Al1 Co3(110) slab [#225], 7.9-Å-thick slab by WC -> net spin moment 0.99 μB per atom